Simulation summary

Calculations on TiAl3 in I4/mmm with r2SCAN yield a ΔEf of -0.4 eV atom⁻¹. Measurements on TiAl3 (DO22, I4/mmm) find a formation enthalpy of -146.4 kJ/mol (298 K).

Calculations on α-ferric oxide (0001) (terminated by Fe over 3 O) with r²SCAN+U yield an out-of-plane displacement of outer iron atoms (positive away from the slab centre) of -0.57 Å.